First-principles data

* PtNiSi2 (space group Pmc2_1), (010) slab, d_slab = 17.6 Å: DFT (LDA) surface energy 2.62 J/m2